DFT results

Zn2SnO4 (P4122) doped with W on 3.12% of the Zn sites (7.7×10²⁰ cm⁻³), periodic array of neutral dopants, site beside 6 O, at the undoped r2SCAN lattice, site symmetry 2, no spin-orbit coupling by r2SCAN (remark: not checked against measurements) => mean position of the minority-spin W d resonance in the conduction band with respect to the valence band top 5.17 eV, lower band edge of the minority-spin W d states inside the conduction band, above EV 4.84 eV, top of the spin-minority W d states lying in the conduction band relative to the valence band maximum 5.58 eV, occupation of the minority-spin W d state in the CB 0.0 %, W weight of the minority-spin W d level in the CB 45 %